## bare β-Si3N4(0001), C atom (bonded to 3 H and C; 2.0 Å above the adsorbate-free surface's top heavy atom; one of 2 alike) of intact adsorbed AlEt3, coverage 0.67 per nm²
r2SCAN on r2SCAN+rVV10 geometries results
remark: the surface is metastable, as it has a lower form; at best metastable, as a reacted form is lower
Bader charge of C (ground state): -0.03 e
Bader charge of C (with the core hole, counting its charge): -1.08 e
adsorbate's gain of Bader electrons with the core hole (which overstates the charge transfer): 0.19
range of the initial-state C 1s shifts over the like atoms (highest less lowest): 0.39 eV

## Sc(Me-amd)Cp2 adsorbed on Sc/Si-terminated ScSi(010) (axes c < a < b), Me-amd: N,N'-dimethylacetamidinate
optB88-vdW//rev-vdW-DF2 results
remark: the same calculation in rev-vdW-DF2 missed its lab check on binding energies; an adsorbate's ring lies on the surface, and has nearly left its metal; some starts fell apart, so it may be short-lived
harmonic free energy of adsorption at 10 Pa (200 °C): -1.07 eV
harmonic free energy of adsorption at 10 Pa (300 °C): -0.71 eV
harmonic free energy of adsorption at 10 Pa (400 °C): -0.35 eV

## alpha-quartz GeO2 (space group P3121), F on O's site next to interstitial H, charge +1, spin 1/2, about C1 symmetry, nucleus: O with 2 Ge at 1.77 to 1.78 Å, 2.42 Å from the atom with the most spin
HSE results
remark: this charge is never the stable one
isotropic ¹⁷O hyperfine coupling a: -165 MHz
axial ¹⁷O hyperfine coupling b (A∥ = a + 2b): -13.9 MHz
net spin on the atom (in its Voronoi cell): 0.114 electrons
net s spin on the atom (in its PAW sphere): 0.018 electrons
net p spin on the atom (in its PAW sphere): 0.067 electrons

## hexagonal ZrB2 (space group P6/mmm, No. 191), vacancy-mediated Au diffusion, Zr-site substitutional–vacancy pair, vacancy also on the Zr site
PBEsol on r2SCAN geometries results
remark: not checked against measurements; may not be converged with the cell's size
solute-vacancy binding energy (positive if they attract): 0.53 eV